Q: What does r2SCAN-D4//ωB97X-D3(BJ) give for the gas-phase dissociative ionization e⁻ + GaH2Et → GaH2⁺ + C2H5 + 2 e⁻ (remark: not checked against measurements)?
A: The minimum energy thermochemically required for the reaction at 0 K is 9.90 eV.

Q: What does B2GP-PLYP-D3(BJ)//ωB97X-D3(BJ) give for the gas-phase ion-pair formation e⁻ + MoH2F3 → MoHF3⁺ + H⁻ + e⁻ (remark: not checked against measurements)?
A: The minimum energy thermochemically required for the reaction at 0 K is 10.65 eV.

Q: What does r2SCAN-D4//ωB97X-D3(BJ) give for the ionizing collision of an electron with a free CClI2 molecule producing CClI + I⁺ + 2e (remark: not checked against measurements)?
A: The minimum energy thermochemically required for the reaction at 0 K is 12.28 eV.

Task: estimate the r2SCAN-D4//ωB97X-D3(BJ) result for the gas-phase ion-pair formation e⁻ + TiCp(OMe)3 → TiCp(OMe)2⁺ + OCH3⁻ + e⁻ (remark: not checked against measurements).
Answer: minimum energy thermochemically required for the reaction at 0 K 8.45 eV

Task: estimate the PBE0-D3(BJ)//ωB97X-D3(BJ) result for the gas-phase DEA reaction OsH2 + e⁻ → OsH + H⁻ (remark: not checked against measurements).
Answer: minimum energy thermochemically required for the reaction at 0 K 2.27 eV

Task: estimate the B2GP-PLYP-D3(BJ)//ωB97X-D3(BJ) result for the gas-phase dissociative ionization e⁻ + SnMeBr → SnBr⁺ + CH3 + 2 e⁻ (remark: not checked against measurements).
Answer: minimum energy thermochemically required for the reaction at 0 K 9.34 eV

Task: estimate the PBE0-D3(BJ)//ωB97X-D3(BJ) result for dissociative ionization of gaseous TaF5(AsH3) to TaF5⁺ + AsH3 + 2e⁻ by electron impact (remark: not checked against measurements).
Answer: minimum energy thermochemically required for the reaction at 0 K 13.71 eV

Q: What does r2SCAN-D4//ωB97X-D3(BJ) give for the gas-phase DEA reaction MgBr(OH) + e⁻ → Mg(OH) + Br⁻ (remark: not checked against measurements)?
A: The minimum energy thermochemically required for the reaction at 0 K is 0.82 eV.

Task: estimate the PBE0-D3(BJ)//ωB97X-D3(BJ) result for the gas-phase dissociative ionization e⁻ + SiCpMe → SiMe⁺ + Cp + 2 e⁻ (remark: not checked against measurements).
Answer: minimum energy thermochemically required for the reaction at 0 K 10.12 eV

Q: What does PBE0-D3(BJ)//ωB97X-D3(BJ) give for the gas-phase dissociative electron attachment e⁻ + InH2(NMe3) → InH(NMe3)⁻ (as loosely held pieces) + H (remark: not checked against measurements)?
A: The minimum energy thermochemically required for the reaction at 0 K is 1.63 eV.

Q: What does B2GP-PLYP-D3(BJ)//ωB97X-D3(BJ) give for the gas-phase DEA reaction CHF2Br + e⁻ → CHFBr + F⁻ (remark: not checked against measurements)?
A: The minimum energy thermochemically required for the reaction at 0 K is 1.58 eV.

Task: estimate the ωB97M-V//ωB97X-D3(BJ) result for Cl atom elimination from SO2Cl upon gas-phase electron capture to leave the SO2⁻ anion (remark: not checked against measurements).
Answer: minimum energy thermochemically required for the reaction at 0 K -0.74 eV

Q: What does PBE0-D3(BJ)//ωB97X-D3(BJ) give for the gas-phase dissociative ionization e⁻ + AlMe2(Me-amd) → AlMe2⁺ + Me-amd + 2 e⁻ (Me-amd: N,N'-dimethylacetamidinato) (remark: not checked against measurements)?
A: The minimum energy thermochemically required for the reaction at 0 K is 11.15 eV.

Task: estimate the r2SCAN-D4//ωB97X-D3(BJ) result for the gas-phase dissociative electron attachment e⁻ + IrCp(CO)(PH3) → IrCp(PH3)⁻ + CO (remark: not checked against measurements).
Answer: minimum energy thermochemically required for the reaction at 0 K 2.32 eV

Q: What does r2SCAN-D4//ωB97X-D3(BJ) give for the gas-phase ionizing electron–TiH2F collision yielding F + TiH2⁺ + 2e with the ion in a rearranged structure (remark: not checked against measurements)?
A: The minimum energy thermochemically required for the reaction at 0 K is 13.28 eV.

Task: estimate the ωB97M-V//ωB97X-D3(BJ) result for the gas-phase dissociative electron attachment e⁻ + WEtCl5 → WEtCl4⁻ + Cl (remark: not checked against measurements; far from the other functionals).
Answer: minimum energy thermochemically required for the reaction at 0 K -1.32 eV